AcAt3 (P63/m), (0001) surface, 9.8 Å film by HSE06 → CBM depth below vacuum 2.71 eV
orthorhombic Cu1 Fr1 O1 (No. 63) by PET-MAD-S 1.6 (machine-learned potential) → lowest ω_opt(Γ) (< 0 if imaginary) 40.28 cm⁻¹